First-principles data

When orthorhombic Ge2SeS in #26 is calculated with r²SCAN+rVV10, the heat of formation is -0.27 eV/atom.
When orthorhombic AlAg2Ca2 in #71 is calculated with HSE06 hybrid DFT, the average DOS within approximately ±0.2 eV of the Fermi level is 0.376 states/eV per atom.
We ran r2SCAN meta-GGA on hexagonal Hf2S in #194 (+2.4% strain along [11-20], no Poisson relaxation) and found that its average nearest-neighbour interatomic distance is 2.635 Å, its smallest first-neighbour distance of hafnium is 2.635 Å and its maximum distance from Hf to its first-shell neighbors is 2.648 Å.
When Sr3S2Te in P-3m1 is calculated with r2SCAN meta-GGA, the crystal density is 4.089 g/cm^3, the average nearest-neighbour interatomic distance is 3.101 Å, the a-axis length is 4.421 Å, the c-axis length is 10.91 Å and the average Sr-site bond length (6 nearest neighbors) is 3.136 Å.
When tetragonal InAuSc2 in #123 (at p = 2 GPa) is calculated with GGA-PBEsol (remark: doubtful), the mean Fermi velocity ⟨vF⟩ is 3.211 10⁵ m/s.
When tetragonal RuRbKO2Cl4 in #119 is calculated with r2SCAN meta-GGA (remark: doubtful: the cell and its end members may not have kept one structure), the mixing enthalpy with respect to I4/mmm Rb2RuO2Cl4 and I4/mmm K2RuO2Cl4 is 2.804 meV per atom.
When rhombohedral TiBaO3 in #160 (+2.25% uniaxial deformation along [11-20]) is calculated with BEEF-vdW, the theoretical Eg is 2.49 eV. Experimentally, unstrained TiBaO3 (tetragonal, P4mm) has a band gap of 3.3 eV.
When tetragonal W3Mo in #123 is calculated with r²SCAN+rVV10, the atomic volume is 15.8 Å³/atom.